Computed values

Compound  System  Theory  Remark  Result
H_O-doped cubic SrTiO₃ (Pm-3m) at 2.08% O-site occupancy (1.0×10^21 cm^-3)  neutral dopants in a periodic supercell, undoped r2SCAN lattice parameters, without SOC  HSE06 on r2SCAN geometries  not checked against measurements  EF − EC (undoped host with the same number of electrons in jellium) 0.178 eV
heavily doped GaSb (F-43m) with 3.12% substitution of Ga by Sn ([Sn] = 5.5×10²⁰ cm⁻³)  periodic doping, neutral charge state, lattice vectors held at pristine r2SCAN+rVV10 values, SOC off  LAK on r2SCAN geometries  not checked against measurements; the sampled k-points may miss some valleys  EF − EC (undoped host with the same number of electrons in jellium) 0.462 eV
Nb_Ti-doped cubic SrTiO₃ (Pm-3m) at 6.25% Ti-site occupancy (1.0×10^21 cm^-3)  neutral dopants in a periodic supercell, undoped r2SCAN lattice parameters, without SOC  LAK on r2SCAN geometries  not checked against measurements; forms that distort the whole host were lower  Fermi level position above the conduction band edge of the undoped host in the rigid-band approximation (RBA) at the same electron count 0.147 eV; g(EF) of the undoped host in the rigid-band model at equal electron concentration 1.3e+22 per eV per cm³
substitutionally F-doped MgZnO₂ (Pmc21, 6.25% of O sites, 2.6×10²¹ cm⁻³)  ordered alloy, periodic array of neutral dopants, site beside 2 Mg and 2 Zn, at the undoped r2SCAN lattice, site symmetry m, no spin-orbit coupling  HSE06 on r2SCAN geometries  not checked against measurements; another form is close in energy, and other methods may prefer it  Fermi level relative to the conduction band minimum 1.644 eV
Lu-doped InGaZnO₄ (R3m, 11.1% of Zn sites substituted, 1.4×10²¹ cm⁻³)  host crystal with unmixed Ga and Zn layers at its undoped r2SCAN lattice constants, regularly spaced neutral dopants, without spin-orbit effects  HSE06 on r2SCAN geometries  not checked against measurements  Fermi level relative to the conduction band minimum 1.354 eV
ZnSe (F-43m) with a substitutional bromine concentration of 1.4×10²¹ cm⁻³ (6.25% of the selenium sublattice)  neutral dopants in a periodic supercell, undoped r2SCAN lattice parameters, without SOC  HSE06 on r2SCAN geometries  not checked against measurements  Fermi level position above the conduction band edge of the undoped host in the rigid-band approximation (RBA) at the same electron count 1.405 eV; g(EF) of the undoped host in the rigid-band model at equal electron concentration 5.7e+21 per eV per cm³
cubic ZnS (F-43m) with Cl on 6.25% of the S sites (1.6×10²¹ cm⁻³)  periodic array of neutral dopants, at the undoped r2SCAN lattice, no spin-orbit coupling  LAK on r2SCAN geometries  not checked against measurements  Fermi level position above the conduction band edge of the undoped host in the rigid-band approximation (RBA) at the same electron count 1.079 eV; g(EF) of the undoped host in the rigid-band model at equal electron concentration 8.2e+21 per eV per cm³
BAs (F-43m) with a substitutional carbon concentration of 1.1×10²¹ cm⁻³ (3.12% of the boron sublattice)  neutral dopants in a periodic supercell, undoped r2SCAN lattice parameters, without SOC  LAK on r2SCAN geometries  not checked against measurements  Fermi level position above the conduction band edge of the undoped host in the rigid-band approximation (RBA) at the same electron count 0.292 eV; g(EF) of the undoped host in the rigid-band model at equal electron concentration 6.6e+21 per eV per cm³
cubic SrTiO3 (Pm-3m) with Cl on 2.08% of the O sites (1.0×10²¹ cm⁻³)  periodic array of neutral dopants, at the undoped r2SCAN lattice, no spin-orbit coupling  LAK on r2SCAN geometries  not checked against measurements; forms that distort the whole host were lower  Fermi level relative to the conduction band minimum 0.151 eV
cubic SrTiO3 (Pm-3m) with Ta on 3.7% of the Ti sites (6.2×10²⁰ cm⁻³)  periodic array of neutral dopants, at the undoped r2SCAN lattice, no spin-orbit coupling  r2SCAN  not checked against measurements; forms that distort the whole host were lower  EF − EC (undoped host with the same number of electrons in jellium) 0.112 eV
ZnO (P63mc) with B on 1.39% of the Zn sites (5.9×10²⁰ cm⁻³)  periodic array of neutral dopants, at the undoped r2SCAN lattice, no spin-orbit coupling  r2SCAN  not checked against measurements  Fermi level position above the conduction band edge of the undoped host in the rigid-band approximation (RBA) at the same electron count 0.869 eV; g(EF) of the undoped host in the rigid-band model at equal electron concentration 1.4e+21 per eV per cm³
BP (F-43m) with a substitutional selenium concentration of 2.7×10²¹ cm⁻³ (6.25% of the phosphorus sublattice)  neutral dopants in a periodic supercell, undoped r2SCAN lattice parameters, without SOC  TASK on r2SCAN geometries  not checked against measurements  Fermi level relative to the conduction band minimum 0.477 eV